First-principles data

r²SCAN+rVV10 run on HfSe₃(001)/Bi₂Te₃(0001) interface finished: work of separation (WoS) = 0.284 J/m2, minimum atom–atom distance between film and substrate = 3.82 Å, interface dipole Δ = -0.135 eV
r²SCAN+rVV10 run on GaP(110)/GeSe(001) interface finished: work of separation (WoS) = 0.628 J/m2, minimum atom–atom distance between film and substrate = 2.42 Å, interface dipole Δ = 0.623 eV
r²SCAN+rVV10 run on BaZnO₂(011̄2)/InP(100) interface, coincidence cell 2 finished: work of separation (WoS) = 1.37 J/m2, minimum atom–atom distance between film and substrate = 2.15 Å, interface dipole Δ = -0.717 eV
r²SCAN+rVV10 run on CaMg₂Bi₂(0001)/MoSe₂(0001) interface finished: work of separation (WoS) = 0.395 J/m2, minimum atom–atom distance between film and substrate = 2.88 Å, interface dipole Δ = -0.192 eV